N on C's site near the interface of nitrided SiO2 on the polar faces of 4H-SiC, 1.4 Å into the 4H-SiC from interface 1, the Si face, (0001), of 4H-SiC against nitrided SiO2; HSE06 (remark: one site in one model; a metastable level; this method missed its lab check); transition level above valence band of 4H-SiC (0/-1) 2.87 eV